First-principles data

Calculations on Ca2AuBi (P4/mmm, no. 123) with r2SCAN+rVV10 yield a field gradient Vzz (Au) of -12.3 ×10²¹ V/m² and a field gradient's asymmetry (Au) of 0.00.